Simulation summary

formula; space group; system; functional; remark; E_f [eV]
Al5InP3Sb3; P3m1; neutral P_Al (site 4 of 5), 48-atom cell, from the pure elements; vdW-DF-cx; doubtful: it includes the strain energy of another functional's geometry; 1.76